Q: What does r²SCAN+rVV10 give for Cs2NbO3F (space group Cmc21)?
A: The formation energy per atom is -2.8 eV/atom.

Task: estimate the r2SCAN result for CsLi3Cl4 (space group I-4m2).
Answer: formation energy per atom -2.1 eV/atom

Q: What does PBEsol give for LiGaAl (space group Cmmm)?
A: The formation energy per atom is -0.2 eV/atom.

Q: What does r2SCAN give for Li3NbPd2 (space group P4/mmm)?
A: The formation energy per atom is -0.2 eV/atom.